3C-silicon carbide, zinc substituting for silicon (Zn_Si), lowest-energy structure taken separately for each charge
functional: HSE06
remark: not checked against measurements
V_rel (q = -2, E_F = VBM): 6.0 Å3
Ω_rel for q = -2 with E_F at the conduction-band minimum: 6.8 Å3
∂E^f/∂ε_biax, (001) plane, tensile ε > 0, q = -2, E_F = VBM: -115 meV/%
strain derivative of the defect formation energy under uniaxial tension along [110], charge state -2, Fermi level at the VBM: -61 meV/%

silicon, molybdenum interstitial (Mo_i), lowest-energy structure taken separately for each charge
functional: HSE06
V_rel (q = +1, E_F = VBM): 5.0 Å3
Ω_rel for q = +1 with E_F at the conduction-band minimum: 2.2 Å3
∂E^f/∂ε_biax, (001) plane, tensile ε > 0, q = +1, E_F = VBM: -39 meV/%
strain derivative of the defect formation energy for uniaxial stress along [110] (tensile strain positive), charge state +1, E_F at the VBM, minimum over defect orientations: -19 meV/%
max. dE_f/dε over orientations (uniaxial stress ∥ [110], tensile ε > 0, q = +1, E_F = E_VBM): -17 meV/%

monoclinic zirconium oxide, ruthenium substituting for zirconium (Ru_Zr), lowest-energy structure taken separately for each charge
functional: DD-r²SCAN
remark: not checked against measurements
V_rel (q = 0): -1.9 Å3

aluminum nitride, iridium substituting for aluminum (Ir_Al), lowest-energy structure taken separately for each charge
functional: HSE06
remark: not checked against measurements
V_rel (q = +2, E_F = VBM): 4.3 Å3
Ω_rel for q = +2 with E_F at the conduction-band minimum: 18.3 Å3
∂E^f/∂ε_biax, (001) plane, tensile ε > 0, q = +2, E_F = VBM: 44 meV/%
strain derivative of the defect formation energy under uniaxial tension along [100], charge state +2, Fermi level at the VBM: 16 meV/%